At the DFT (LDA) level, the indium tantalum chloride InTaCl8 [P2, no. 3] (remark: doubtful: it includes the strain energy of another functional's geometry) shows a formation energy of -1.44 eV/atom.

According to DFT-PBE, the nickel tin lead sulfide Ni3SnPbS2 [R-3m, no. 166] (biaxially strained by +3% in the (0001) plane, cell otherwise fixed) has a mean distance to the nearest neighbour of 2.382 Å, a shortest distance from Pb to its first shell of neighbours of 2.855 Å and a longest distance from Pb to its first shell of neighbours of 2.855 Å.

According to SCAN, GeSi3C4 [R3m] (remark: doubtful: it includes the strain energy of another functional's geometry) has a formation energy of 0.65 eV/atom.

According to hybrid DFT (HSE06), BaPbTi2O6 [Pmm2] has a calculated band gap of 3.28 eV.